Computed values

At the HSE level, Sn2Ge3SiN8 (R3m) shows a theoretical max. energy gap near E_F of 2.843 eV and a theoretical HOMO-LUMO gap of 2.843 eV.
When undoped Mg3V2O8 (Cmce) is measured, the optical gap is 3.85 eV (fundamental absorption boundary, optical absorption). At the HISS level, a substitutional Na impurity at the vanadium site in magnesium orthovanadate (Cmce) (1 in 4) (remark: doubtful) shows a theoretical max. energy gap near E_F of 3.270 eV.
At the DD-r²SCANH level, a substitutional Al impurity at the In site (site 3 of 3) in Sc3In3Ga2N8 (Pm) (1 in 6) shows a theoretical max. energy gap near E_F of 2.918 eV and a theoretical HOMO-LUMO gap of 2.918 eV.
At the HSE12s level, Sr2RuAlO6 (Fm-3m) (remark: not the ground state) shows a theoretical max. energy gap near E_F of 2.129 eV, a theoretical HOMO-LUMO gap of 2.129 eV and a largest single-site spin moment (m_max) of 2.171 Bohr magnetons.